With transition-state theory on rev-vdW-DF2//r2SCAN+rVV10 (no better than guessing on published processes), we obtain for the initial uptake of HfCl4 with no inhibitor on Ru(0001), with a full layer of H in fcc hollows versus amorphous SiO2 with 4.1 OH per nm² (precursor at 10 Pa) (remark: this method missed its lab check on sticking probabilities; first steps on ideal surfaces, not a film's selectivity; one patch of a glass that a learned potential made; the limits are for a further step that takes 1 s or no time; the slab has a lower form; this approach missed its lab check on selectivity) a lower limit of log10 of the uptake rate on H-covered Ru over that on SiO2 (150 °C) of -18.1, a lower limit of log10 of the uptake rate on H-covered Ru over that on SiO2 (250 °C) of -17.4, a lower limit of log10 of the uptake rate on H-covered Ru over that on SiO2 (350 °C) of -16.7, a upper limit of log10 of the uptake rate on H-covered Ru over that on SiO2 (150 °C) of -13.4, a upper limit of log10 of the uptake rate on H-covered Ru over that on SiO2 (250 °C) of -11.3 and a upper limit of log10 of the uptake rate on H-covered Ru over that on SiO2 (350 °C) of -9.5.